Compound  Space group  System  lab value  Theory  Workfunction [eV]
C49 HfSi2  Cmcm  (021) surface  HfSi2 (Cmcm): work function 4.51 eV (298 K)  PBEsol  4.77
NiScB2(013) slab  Pnma  without spin polarization  -  r2SCAN  4.09
AuNa2(110) slab  I4/mcm  -  -  r2SCAN  2.61
Ca3Ga3Si2  Cmcm  (041) surface  -  r2SCAN  2.83